Calculated properties

1. CrGa2MnRh4 (space group P4/mmm): r2SCAN (remark: metallic, and in good metals electrons carry most of the heat) bulk over shear modulus 2.26, longitudinal sound speed 5.68 km/s, transverse sound speed 3.00 km/s, mean sound speed 3.35 km/s, Debye temperature 418 K, minimum lattice thermal conductivity 1.1 W/(m K)
2. Mn6NiGaN2 (space group Fm-3m): r2SCAN nearest neighbours (Mn–N) 1.96 Å, nearest neighbours (Mn–Ga) 2.78 Å, nearest neighbours (Mn–Ni) 2.78 Å
3. CsK2TlBr6 (space group R3): r2SCAN+rVV10 shifted to the HSE06 gap refractive index at long wavelengths 1.78, electronic permittivity 3.17, refractive index at 589 nm 1.86, birefringence at long wavelengths 0.004, birefringence at 589 nm 0.011, Abbe number 9.8
4. B8CrV11 (space group P2/m): r2SCAN mean interband ε2 from 800 to 2500 nm 45